Formula & Space group & System & Method & Result \\
\hline
cubic PdW3 & Pm-3n & - & PBEsol & compression modulus 300 GPa \\
monoclinic Se3Ti2 & P2_1/m & - & LDA & near-Fermi-level density of states (DOS, window half-width ≈ 0.4 eV) 0.734 states/eV per atom \\
rhombohedral CNTaTi & R3m & (11-20) slab, 4.6 Å thin film & r2SCAN & work function Φ 3.83 eV \\
Cu9Sn2Sb & C2/m & Zn substituting for Cu (site 1 of 4), 1 in 36 & r2SCAN & substitution energy E_sub 0.23 eV \\